{"compound": "Cu2ZnSiSe3S", "space_group": "Cm", "system": "(111) face", "method": "r2SCAN", "surface energy γ [J/m^2]": 0.48}
{"compound": "Al4SiO8", "space_group": "C2/m", "method": "HSE06", "BTE-calculated a-axis lattice thermal conductivity κL at T = 300 K at the HSE06 level [W/(m·K)]": 17.25, "phononic thermal conductivity κph parallel to the crystallographic b axis at 300 K from the BTE at the HSE06 level [W/(m·K)]": 42.67, "lattice part of the thermal conductivity parallel to c at 300 K (Boltzmann transport theory, HSE06 hybrid DFT) [W/(m·K)]": 22.50, "Λ50 at 300 K (phonon BTE, HSE06) [nm]": 49.3, "direction-averaged LTC in the isotopically pure limit at 300 K (phonon BTE at the HSE06 level) [W/(m·K)]": 28.28, "proportion of heat-carrying phonon scattering due to 4-phonon interactions at 300 K (Peierls-Boltzmann equation, HSE06 hybrid functional) [%]": 3.4}